- adsorbed OH on Al-terminated RuAl(100) carrying 13.0 pre-adsorbed O per nm², lateral cell area: 1.07 nm²: rev-vdW-DF2 (remark: the surface itself rearranges; an adsorbed state may be short-lived; the layer has a lower arrangement that the search missed; may include a further rebuilding of the surface) shortest O-Al distance (adsorbate O, surface Al) 1.82 Å, O–H bond length in the adsorbate 0.97 Å